Task: estimate the GFN1-xTB (tight binding) result for In5Ga2PAs6 (R3m, no. 160) (biaxially strained by +1.5% in the (0001) plane, cell otherwise fixed).
Answer: energy relative to the unstrained structure 4.407 meV per atom and average in-plane stress (σxx + σyy)/2 (tensile > 0) 1.742 GPa